{"formula": "rock-salt yttrium mononitride", "sg": "Fm-3m, No. 225", "case": "-1.6% biaxial strain in the (110) plane", "observed": "unstrained YN (Fm-3m): band gap 1.5 eV", "xc": "GGA-PBEsol", "theoretical band gap [eV]": 0.00}
{"formula": "Pb3SnSe3Te", "sg": "Amm2, No. 38", "xc": "GGA-PBEsol", "reflectance at 589 nm [%]": 64.57, "refractive index at 589 nm": 5.597, "extinction coefficient at 589 nm": 4.435, "refractive index at 193 nm": 1.357, "extinction coefficient at 193 nm": 1.421}
{"formula": "ecandrewsite (zinc metatitanate)", "case": "+3% biaxial strain in the (0001) plane", "xc": "BLYP", "hole mass (harmonic mean over directions) [m_e]": 1.806, "energy relative to the unstrained cell [meV/atom]": 22.23, "mean in-plane stress, positive in tension [GPa]": 10.30}
{"formula": "Y2PdAu3Ga4", "sg": "P-4m2, No. 115", "xc": "HSE", "density of states within about 0.2 eV of the Fermi level [states/eV per atom]": 0.392}
{"formula": "C4H9NO2Se", "sg": "P-1", "xc": "evGW@r2SCAN", "theoretical smallest direct gap [eV]": 7.744}
{"formula": "VSn4S10", "sg": "P-3m1, No. 164", "case": "on the lattice of VSn4Se10", "xc": "HSEsol", "magnetic moment [μB per atom]": 0.07}
{"formula": "CoAg2Cu3Sn6", "sg": "P3m1, No. 156", "xc": "r²SCAN", "formation energy [eV per atom]": 0.06}
{"formula": "PdNi3Au3In3", "sg": "P3m1, No. 156", "case": "-0.8% biaxial strain in the (0001) plane", "xc": "r²SCAN", "strain normal to the (0001) plane [%]": 0.639}
{"formula": "In3PAs2", "sg": "I-4m2", "xc": "DFT-LDA", "formation energy [eV per atom]": -0.21}
{"formula": "SrMnSO6", "sg": "P312", "xc": "HSE", "theoretical band gap [eV]": 3.76}
{"formula": "Mg6RuS6O2", "sg": "I4/mmm", "xc": "HSE03", "magnetic moment [μB per atom]": 0.13}
{"formula": "MgZn4SSe4", "sg": "I-4m2, No. 119", "xc": "PET-OMat-S (machine-learned potential)", "bulk modulus [GPa]": 55}
{"formula": "TaSn2S6", "sg": "R-3, No. 148", "case": "on the lattice of VSn2S6", "xc": "MS1", "density of states within about 0.2 eV of the Fermi level [states/eV per atom]": 0.214}
{"formula": "Co3GaAl2In", "sg": "C2/m, No. 12", "case": "-3% biaxial strain in the (001) plane", "xc": "GGA-PBEsol", "volume [Å³ per atom]": 13.2}
{"formula": "CN", "sg": "Pnnm", "case": "at 4 GPa", "xc": "DFT-LDA", "hole mass (harmonic mean over directions) [m_e]": 0.671}
{"formula": "C10H12N2O8S2", "sg": "P-1, No. 2", "xc": "HSE06+D3", "theoretical band gap [eV]": 5.16}
{"formula": "GdPd2Si2", "sg": "I4/mmm, No. 139", "case": "-3% uniaxial strain along [001]", "xc": "PBEsol+U", "density of states within about 0.2 eV of the Fermi level [states/eV per atom]": 0.450, "spin polarisation near the Fermi level [%]": -6.36, "largest spin moment on one atom [μB]": 6.906}
{"formula": "CsKAu2Cl8", "sg": "C2, No. 5", "case": "+4.5% shear strain between [010] and [001]", "xc": "HSE", "mean distance to the nearest neighbour [Å]": 2.487, "shortest distance from Cs to its first shell of neighbours [Å]": 3.576, "longest distance from Cs to its first shell of neighbours [Å]": 3.761}
{"formula": "BaCrS2", "sg": "P4/nmm, No. 129", "case": "-1.5% biaxial strain in the (001) plane", "xc": "TM", "volume [Å³ per atom]": 22.9}
{"formula": "In2SbTe3", "sg": "P-3m1", "xc": "HSE03", "theoretical band gap [eV]": 0.00}
{"formula": "C8H6Br4", "sg": "P-1, No. 2", "xc": "HSE06+D3", "theoretical smallest direct gap [eV]": 4.250}
{"formula": "TaNbZn6", "sg": "P4/mmm, No. 123", "xc": "r²SCAN", "density of states within about 0.2 eV of the Fermi level [states/eV per atom]": 0.321}
{"formula": "Pt3Ni3Cd2", "sg": "Pmmm, No. 47", "case": "spins ferromagnetic", "xc": "GGA-PBEsol", "magnetic moment [μB per atom]": 0.23}
{"formula": "Hf2Zr2S5Te3", "sg": "Pm, No. 6", "case": "-3.6% uniaxial strain along [001]", "xc": "HSE06+D3(BJ)", "theoretical band gap [eV]": 0.00}
{"formula": "Pb3SrTa2O9", "sg": "P-3m1, No. 164", "xc": "GW (G0W0 from r2SCAN)", "theoretical band gap [eV]": 3.41}
{"formula": "CaZnSe2", "sg": "I-42d, No. 122", "xc": "WC", "remark": "doubtful: the cell is unstable against strain in DFT", "elastic constant C11 [GPa]": 108.3, "elastic constant C12 [GPa]": 48.68, "elastic constant C13 [GPa]": 30.98, "elastic constant C33 [GPa]": 25.17, "elastic constant C44 [GPa]": 8.98}
{"formula": "α-magnesium sesquicarbide", "xc": "r²SCAN", "remark": "doubtful", "hole mass (harmonic mean over directions) [m_e]": 1.248}
{"formula": "Mn2RuSn", "sg": "F-43m", "case": "spins parallel", "xc": "r²SCAN", "density of states within about 0.4 eV of the Fermi level [states/eV per atom]": 0.431, "spin polarisation near the Fermi level [%]": 18.94, "largest spin moment on one atom [μB]": 3.903}
{"formula": "CdZn5Se4Te2", "sg": "P31m, No. 157", "case": "+1.6% biaxial strain in the (0001) plane", "xc": "PBEsol0", "theoretical smallest direct gap [eV]": 2.286}
{"formula": "Al5P4Sb", "sg": "R3m, No. 160", "xc": "HSE", "theoretical band gap [eV]": 0.57}
{"formula": "Zr2Ti2Si3", "sg": "C2/m, No. 12", "xc": "PET-OMat-S (machine-learned potential)", "formation energy [eV per atom]": -0.63}
{"formula": "C4H9N7", "sg": "P2_1/m, No. 11", "case": "at 6 GPa", "xc": "HSE06+D3(BJ)", "theoretical band gap [eV]": 5.91}